| Crystal | Space group | Case | Method | Remark | Result |
|---|---|---|---|---|---|
| zincblende AlAs | - | missing aluminum atom next to the hydrogen interstitial, charge -2, C3v symmetry | PBEsol at r2SCAN's lattice | - | defect bond length d_H-As from a single-k-point calculation in the 64-site supercell 1.539 Å |
| MoO2Cl2 adsorbed on diamond(111), with one H on each top C atom | - | coverage 1.14 per nm², intact | r2SCAN+rVV10 | the gap nearly closes, so it's sensitive to the cell and method | deformation energy of the substrate 0.00 eV; energy cost of distorting the adsorbate from its free geometry to its adsorbed geometry 0.01 eV; interaction energy of the strained adsorbate and surface in the distortion/interaction analysis -0.40 eV; Ec^nl contribution to E_ads -0.29 eV; change in zero-point vibrational energy on adsorption 0.00 eV; highest adsorbate harmonic frequency 1021 cm^-1 |
| HfZrO₄ | No. 7 | tungsten substitutional on hafnium next to the hydrogen interstitial, net spin 2 μB at charge +1 and 1 μB at charge 0, in a metastable form at charge 0 | r2SCAN + one-dimensional multiphonon theory with HSE06 coupling | from an extrapolated curve; near or past the s-wave limit, so it only shows fast capture; such values missed their lab check badly, and real capture can be far faster | electron capture cross section by direct multiphonon emission at 300 K for the defect in charge state +1 1.3e-14 cm² |
| amorphous In-Ga-Zn oxide (In:Ga:Zn = 1:3:6) | - | Zn atom (bonded to 5 O; to 4 O without the defect; 2.87 Å from the defect) at interstitial H (charge -1; as a hydroxyl; nearest metals Ga at 2.5 Å, Zn at 2.7 Å, Ga at 2.8 Å, Zn at 2.9 Å and In at 2.9 Å) | DFT-r2SCAN | not checked against measurements; a learned potential made the glass; metals trap two of the electrons, and in HSE06 such forms are almost never as stable as charge +1; includes a lasting rearrangement of the glass; without the cell's charged background, about 0.2 eV higher per unit of positive charge; with the core hole its sign may differ | initial-state Zn 1s core-level binding energy shift relative to the Zn average in the defect-free film -0.36 eV; Zn 1s binding energy shift in the initial-state approximation, relative to the same atom without the defect -0.13 eV |
| manganese at the Σ19 (331)[1-10] symmetric tilt grain boundary in fcc copper | - | substituting for Cu, 0.9 solute atoms per nm² | r2SCAN + Landauer transport | this method missed its lab check on pure metals' clean boundaries; the functionals differ widely on the added resistance; what a magnetic solute adds depends strongly on the functional; may not be converged | ΔγGB (specific resistance change from the clean GB) 0.020 fΩ m²; RA 0.274 fΩ m²; mean reflection coefficient for electrons 24.1 %; G/A (Landauer) 0.8780 ×10¹⁵ S/m² |
| cassiterite (SnO₂) | - | niobium substitutional on tin next to a zinc substitutional on tin, charge +1, spin 1, about C1 symmetry, nucleus: Sn with 6 O at 2.03 to 2.08 Å, 4.7 Å from the atom with the most spin | DFT-HSE06 | - | atomic spin population (Voronoi partitioning) -0.001 electrons |
| Ca-doped GaSb (F-43m, 5.5×10²⁰ cm⁻³, 3.12% of Ga sites substituted) | - | periodic array of neutral dopants, at the undoped r2SCAN+rVV10 lattice, site symmetry 3m, no spin-orbit coupling | TASK on r2SCAN geometries | not checked against measurements; another form is close in energy, and other methods may prefer it | εv − εF for the undoped host with a jellium background at matched hole concentration 0.272 eV |
| the gas-phase dissociation Ru(vtms)(CO)4⁺ → Ru(CO)4 + SiMe3(vinyl)⁺ | - | vtms: vinyltrimethylsilane | ωB97M-V//ωB97X-D3(BJ) | not checked against measurements | reaction energy for dissociation at 0 K 3.26 eV |
| amorphous 1:4:1 indium-gallium-zinc oxide | - | O atom (bonded to 3 Ga at 1.86 to 1.95 Å), defect-free, quenched sample 4 | HSE06 on r2SCAN geometries | such values missed their lab check; a learned potential made the glass | C_Q (e²qQ/h) of ¹⁷O 4.35 MHz |
| TS2 of Br₂-mediated oxidation of the Ga-N bond in the GaCl₂(H₂O)-NH₂ cluster (GaN model) in aqueous solution | - | 3 further explicit waters, etchant at 1 mol/L, multistep oxidation; at this point: Br-Br breaks | ωB97M-V/SMD//B3LYP-D4 | the vibrations don't confirm a saddle | Ga–N(leaving group) Wiberg bond index 0.47; charge of the central Ga in Knizia's intrinsic atomic orbital scheme 1.05 e; IAO atomic charge on the departing N atom -0.70 e |
| Ni(CH2CHCH2)Cp adsorbed on Ni-terminated δ-Ni2Si(100) (axes b < a < c) precovered with 1.9 CH2CHCH2 per nm² | - | 1.05 nm² cell | rev-vdW-DF2 | - | minimum adsorbate–surface Ni–Si distance 2.34 Å; shortest Ni(adsorbate)–Ni(surface) bond length 2.56 Å; minimum adsorbate–surface C–Ni distance 2.02 Å; maximum Ni-C bond length within the adsorbate 2.21 Å; longest carbon-carbon bond length in the adsorbate 1.49 Å |
| hydroxylated α-Al2O3(1-102), with 4.1 terminal OH and 4.1 bridging OH per nm², after adsorbing 6.6 HF per nm² | - | removal of one surface atom as AlF3(g), 1.22 nm² cell | r2SCAN+rVV10 | not checked against measurements; a rebuilt layer, which a real surface needn't reach; an upper bound; the starting surface has a lower form | lowest removal energy found among the sites, with any ligands supplied by the surface 5.35 eV |
| indium zinc oxide (amorphous, 2 In per 1 Zn) | - | In atom (with a share of the trapped electrons; neighbours O at 2.13, 2.17 and 2.25 Å; nearest metal Zn at 2.65 Å; 4.25 Å from the defect) at interstitial H (charge -1; as a hydroxyl; nearest metals Zn at 2.4 Å, Zn at 2.5 Å, Zn at 2.5 Å, Zn at 2.6 Å and In at 3.0 Å) | DFT-r2SCAN | a learned potential made the glass; it may ionize in a larger cell; metals trap two of the electrons, and in HSE06 such forms are almost never as stable as charge +1 | gain ΔNs in sphere-integrated s-state occupation, referenced to the same atom in the defect-free system 0.19 |
| reaction AlH(dmap)* → AlH* + dmap* on Ni(111) | - | dmap: 1-dimethylamino-2-propoxide | rev-vdW-DF2 | this method puts whole depositions too far uphill | ΔrE for separately adsorbed species -0.27 eV |
| AlN (wurtzite), In content 8.33% and Lu content 8.33% of cation sites | - | stress-free, one quasi-random Al40In4Lu4N48 cell, uniform polarization reversal through the layered hexagonal structure | r2SCAN+rVV10 | this method missed its lab check; real films switch at far lower fields | forward intrinsic coercive field (maximum-slope estimate from the switching path) 30.8 MV/cm; Ec (intrinsic, max. path slope, backward) 30.0 MV/cm |
| the reaction MoF5* + SiI3* → MoF4* + SiFI3* on Si-terminated hexagonal MoSi2(10-11) | - | - | RPBE//rev-vdW-DF2 | this method puts whole depositions too far uphill; the surface itself rearranges; an adsorbate has partly split | ΔrE for separately adsorbed species -0.22 eV |